First-principles data

r2SCAN predicts that the (0 0 1) facet of HgCd4O5 in I4/m, tetragonal has an E_surf of 0.65 J/m^2.